Calculated properties

| compound | space group | method | remark | energy of formation [eV per atom] | lab value |
|---|---|---|---|---|---|
| hexagonal Ti3Hf | P6_3/mmc | LAK | doubtful: it includes the strain energy of another functional's geometry | 0.03 | - |
| rhombohedral InAlO3 | R3 | PBEsol+D3 | doubtful: it includes the strain energy of another functional's geometry | -2.36 | - |
| orthorhombic Al3B5N8 | Pmm2 | PET-MAD-S 1.6 (machine-learned potential) | doubtful: it includes the strain energy of another functional's geometry | -1.02 | - |
| TaMoPt4Si6 | Pm | MACE-MPA-0 (machine-learned potential) | - | -0.62 | - |
| trigonal InGa2ScN4 | P3m1 | DFT-PBEsol | - | -0.65 | - |
| trigonal Au2Ge2Te5 | P-3m1 | DFT-r2SCAN | doubtful: it includes the strain energy of another functional's geometry | -0.01 | - |
| CuPt-type Ga2AsSb | - | SevenNet-l3i5 (machine-learned potential) | - | -0.22 | - |
| MnFePtNi9 | P4mm | DFT-PBE | doubtful: it includes the strain energy of another functional's geometry | -0.07 | - |
| trigonal BAl2AsSb2 | P3m1 | PET-OMAD-S (machine-learned potential) | - | 0.06 | - |
| monoclinic AuCu7O4 | P2/m | DFT-r2SCAN | doubtful: it includes the strain energy of another functional's geometry | -0.45 | - |
| AuCd-type MoPt | - | DFT (LDA) | doubtful: it includes the strain energy of another functional's geometry | -0.37 | - |
| Mg6AuSb | Amm2 | r2SCAN+SOC | doubtful: it includes the strain energy of another functional's geometry | -0.20 | - |
| rhombohedral PbHgTe2 | R-3m | DFT-PBEsol | - | -0.18 | - |
| cubic spinel trigermanium tetranitride | - | PBE+D3 | doubtful: it includes the strain energy of another functional's geometry | -0.01 | Ge3N4 (phase not stated): formation enthalpy -0.0917 eV/atom (298 K) |
| SnGeSi14 | P-42m | DFT-PBE | - | 0.05 | - |
| rhombohedral In2Ga2Bi3F3 | R3 | DFT-r2SCAN | doubtful: it includes the strain energy of another functional's geometry | -0.90 | - |